DFT results

The initial uptake of dichlorobis(cyclopentadienyl)hafnium after the inhibitor (dimethylamino)trimethylsilane (100 Pa; a full layer wherever it stays) on bare Cu(111) vs. a-HfO₂ (6.7 OH/nm²) (precursor gas at 10 Pa) was studied in transition-state theory on rev-vdW-DF2//r2SCAN+rVV10 (no better than guessing on published processes) (remark: this method missed its lab check on sticking probabilities; first steps on ideal surfaces, not a film's selectivity; one patch of a glass that a learned potential made; the limits are for a further step that takes 1 s or no time; this approach missed its lab check on selectivity; uptake on Cu(111) may be too high; uptake on HfO2 is rough), where its lower limit of log10 of the uptake-rate ratio Cu(111)/HfO₂ at 150 °C equals 13.2, its lower limit of log10 of the uptake-rate ratio Cu(111)/HfO₂ at 250 °C equals 8.7, its upper end of the range of log10(rate on Cu(111) / rate on HfO₂) for uptake at 150 °C equals 20.2 and its upper end of the range of log10(rate on Cu(111) / rate on HfO₂) for uptake at 250 °C equals 15.8.